{"formula": "LaSbIn2O6", "sg": "P-3m1", "xc": "MACE-MPA-0+D3(BJ) (machine-learned potential)", "remark": "without LO-TO splitting", "highest optical phonon frequency at Γ [cm-1]": 588}
{"formula": "calcite-type ScBO3", "sg": "R-3c", "case": "at 3 GPa", "xc": "PBE", "remark": "without LO-TO splitting", "highest optical phonon frequency at Γ [cm-1]": 1205}
{"formula": "W2MoO9", "sg": "Cmmm", "xc": "PET-OMAD-S (machine-learned potential)", "remark": "without LO-TO splitting", "highest optical phonon frequency at Γ [cm-1]": 947}
{"formula": "Pb3Zr2O7", "sg": "I4/mmm", "xc": "r2SCAN+rVV10", "remark": "without LO-TO splitting", "highest optical phonon frequency at Γ [cm-1]": 712}